DFT-PBE gives Pt$_{3}$Cd$_{3}$SnSb (Pm, monoclinic) (-2% equibiaxial strain in (100)) a volume of 21.0 Å³/atom.

PW91 predicts that rock salt ScN (+3.38% shear, axes [110] and [001]) has a lowest optical phonon at the zone centre (negative if imaginary) of 280.9 cm⁻¹.

DFT-PBE gives HfNbN$_{2}$ (P4/mmm, tetragonal) a volume of 11.3 Å³/atom.

MACE-MPA-0 (machine-learned potential) predicts that TaZnB$_{4}$ (Pmmm, orthorhombic) (remark: doubtful: it relaxed to a cell whose proportions differ from the given one's by over 8%) has an energy of formation of -0.13 eV/atom.